DFT results

| formula | symmetry | case | theory | remark | result |
|---|---|---|---|---|---|
| tetragonal WVGe4 | P4/mmm | - | r2SCAN+rVV10 | doubtful: it includes the strain energy of another functional's geometry | formation energy 0.0 eV per atom |
| hexagonal SnTi2N | P6_3/mmc | As substituting for Sn, 1 of 8 replaced | r2SCAN | doubtful | substitutional energy -0.3 eV |
| monoclinic Cu6Pd6Ca | C2/m | neutral Pd monovacancy (site 2 of 3), supercell of 26 atoms | LDA | - | density of states within about 0.4 eV of the Fermi energy 0.364 states/eV per atom |
| monoclinic Mg2GeSiO6 | P2_1/c | (010) surface, 5.0 Å thin film | HISS | - | calculated energy gap 5.4 eV |
| trigonal Pd3MnMg2 | P-3m1 | (10-10) surface, 3.8 Å thin film | HSE06 | not the ground state | vacuum work function 3.9 eV |
| monoclinic CuTlPSe3 | P2_1/c | In substituting for Tl, 1 of 8 replaced | DD-PBE0 | - | calculated largest Eg near the Fermi energy 2.264 eV; calculated ε(lowest unoccupied) − ε(highest occupied) 2.264 eV |
| rhombohedral ZrYPSe | R3m | neutral P monovacancy, supercell of 28 atoms | BLYP | - | density of states within about 0.4 eV of the Fermi energy 0.503 states/eV per atom |
| tetragonal In5NiCo4 | P4/mmm | (110) surface, 8.7 Å thin film | HSE06 | - | net spin moment 0.7 μB per atom |
| orthorhombic Hf4SiN2 | Cmcm | - | MS-B86bl | - | density of states within about 0.4 eV of the Fermi energy 0.359 states/eV per atom |
| monoclinic W2AgYO8 | C2/m | neutral W monovacancy (6-fold site), supercell of 24 atoms | WC | - | total magnetization of the cell 2 Bohr magnetons; max. atomic spin moment ms 0.522 Bohr magnetons |
| monoclinic SnCdCu2SSe3 | Cm | Bi substituting for Se (site 2 of 2), 1 of 12 replaced | PBEsol | - | substitutional energy 1.7 eV |
| AlAsSiS | - | nanosheet | LDA | doubtful | E_vac − E_VBM 5.8 eV |
| tetragonal TiS2 | I4/m | neutral S monovacancy (site 2 of 2), S-rich environment, 36 atoms per supercell | vdW-DF | doubtful: it includes the strain energy of another functional's geometry | defect formation energy 2.4 eV |
| tetragonal Nb2Ba3S7 | I4/mmm | - | r2SCAN | - | lattice constant a 4.843 angstrom; c-axis lattice parameter 25.53 angstrom |
| monoclinic Cu2Pd7 | C2/m | - | r2SCAN | - | Debye temperature derived from elastic moduli 293.1 K |
| rhombohedral Zn2HgS3 | R3 | neutral Zn antisite on the Hg site (site 1 of 2), 24-atom simulation cell, with respect to the elemental phases | PET-MAD-S 1.6 (machine-learned potential) | - | defect formation energy -1.7 eV |
| rhombohedral Al2GaInS6 | R3 | - | PBEsol | - | conduction-band effective mass 0.15 m_0 |
| Ir3Ti4 | - | film with its surfaces parallel to the (10-10) planes, ~13 Å thick, outermost Ti replaced by Nb | HSE06 | - | density of states within about 0.2 eV of the Fermi energy 0.459 states/eV per atom |
| SrNb2O6 | P21/c | S substituting for O (site 5 of 6), 1 in 24 | HSE06 | - | lattice constant a 7.739 angstrom; b lattice parameter 5.682 angstrom; c-axis lattice parameter 11.21 angstrom; doped-site bond distance d_avg, averaged over the 2 nearest neighbours 2.365 angstrom; lattice volume change on a per-atom basis 3.585 % |
| fcc Au | - | substitutional Cd atom, 1 of 27 replaced | r2SCAN | doubtful | density of states within about 0.4 eV of the Fermi energy 0.306 states/eV per atom |
| RbCuCl3 | I4/mmm | (100) surface, 6.8 Å film | LDA | - | E_vac − E_CBM 6.1 eV |
| PbF3 | - | (001) film, about 9 Å thick | PBEsol | - | lattice constant a 6.347 angstrom; average nearest-neighbor distance 2.105 angstrom; out-of-plane distance between the outermost atoms 8.406 angstrom |
| orthorhombic HgCd2MgTe4 | Amm2 | Zn substituting for Cd, 1 of 8 replaced | HSE06 | doubtful: it includes the strain energy of another functional's geometry | substitutional energy 0.0 eV |
| orthorhombic Zn3PtY2 | Pmm2 | Cd substituting for Zn (next to 2 Pt and 1 Zn), 1 of 24 replaced | PET-OMat-S (machine-learned potential) | - | substitutional energy 0.6 eV |